Calculations on hexagonal cobalt(10$\bar{1}$1) deposited on half-Heusler YNiSb(110) with r2SCAN+rVV10 yield a shortest interfacial contact distance of 2.30 Å and an interfacial dipole of 1.26 eV.
With r2SCAN+rVV10, we obtain for cubic titanium carbide (100) deposited on rhombohedral NaScO$_{2}$(10$\bar{1}$4) a shortest interfacial contact distance of 2.03 Å and an interfacial dipole of 1.08 eV.
With r2SCAN+rVV10, we obtain for tetragonal tin(100) deposited on orthorhombic disilicon dinitride oxide (100) a shortest interfacial contact distance of 2.06 Å.
With r2SCAN+rVV10, we obtain for cubic MgAu(111) deposited on trigonal praseodymium oxysulfide (0001) a shortest interfacial contact distance of 2.03 Å and an interfacial dipole of 0.77 eV.
Calculations on rhombohedral bismuth(01$\bar{1}$2) deposited on rhombohedral gallium oxide (0001) with r2SCAN+rVV10 yield a shortest interfacial contact distance of 2.78 Å and an interfacial dipole of -0.82 eV.
Calculations on P4/mmm SrNb4O6(001) on P42/mbc PdSe(001) with r2SCAN+rVV10 yield a shortest interfacial contact distance of 2.16 Å and an interfacial dipole of -3.69 eV.
Calculations on tetragonal Ta$_{2}$Ni(211) deposited on B1 lithium hydride (100) with r2SCAN+rVV10 yield a shortest interfacial contact distance of 1.98 Å and an interfacial dipole of 2.79 eV.
With r2SCAN+rVV10, we obtain for I4/mmm VNi3(001) on I4/mmm Ba4Sb2O(001) a shortest interfacial contact distance of 2.46 Å and an interfacial dipole of 2.24 eV.